DFT results

compound & space group & system & theory & calculated E$_{g}$^dir [eV] \\
\hline
(001)-oriented orthorhombic BaNCOI surface & Pnma, #62 & 11.8 Å thick film & DFT-HSE06 & 5.004 \\